Simulation summary

Compound & Symmetry & System & Theory & Remark & Result \\
\hline
(101)-oriented Rb2TeCl2Br4 surface & I4/m, No. 87 & 12.2 Å slab & PBEsol & - & electron affinity χ 3.86 eV \\
Ge3Sn2Pb3 & Fmm2, No. 42 & - & r2SCAN & - & DOS near EF (about ±0.4 eV) 0.161 states/eV per atom \\
LaZrNO2 & Pnma & P substituting for N, 1 in 8 & r2SCAN+D3(BJ) & doubtful: the cell isn't fully relaxed & ΔE_sub 2.37 eV \\
ordered Si0.5Ge0.3Sn0.2 & Cm, No. 8 & - & r2SCAN & doubtful: the gap is so narrow that the bands may be inverted & direction-averaged hole mass mh (harmonic mean) 0.145 m0 \\
(010)-oriented Ga3AlN2As2 surface & Cm, No. 8 & 3.5 Å slab & r2SCAN & - & ionization potential 5.59 eV \\
NaIBr3 & P-1, No. 2 & - & HSE06 & - & calculated band gap Eg 2.57 eV \\
(110)-oriented half-Heusler ZrPdGe surface & F-43m, No. 216 & 6.5 Å slab & r2SCAN & - & workfunction 4.05 eV \\
CrRh8 & I4/mmm, No. 139 & neutral Cr-on-Rh antisite defect (next to 2 Cr and 10 Rh), 27-site supercell, μ_Rh at the Rh-rich limit & PBEsol & doubtful: the cells may differ in a second way, such as a distortion that only some of them made, so their differences needn't come from the stated change & energy of formation 0.44 eV \\
Ga2Al2AsSb3 & Cm & neutral Sb vacancy (site 5 of 6), 48-atom cell, from the pure elements & r2SCAN+SOC & doubtful: it includes the strain energy of another functional's geometry & energy of formation 3.25 eV \\
Y2BiO2 & I4/mmm, No. 139 & Y-site Mg, on 1 of 10 sublattice sites & r2SCAN & - & DOS near EF (about ±0.4 eV) 0.129 states/eV per atom \\
Ba2ZrCrO6 & Fm-3m & - & PBEsol+DMFT & - & maximum PM-phase persistent d-shell moment 1.966 Bohr magnetons; largest instantaneous d-electron local moment 2.316 Bohr magnetons \\
Pt3Ge & I4/mcm & - & HSE06 & - & cell volume per atom 15.1 Å³/atom \\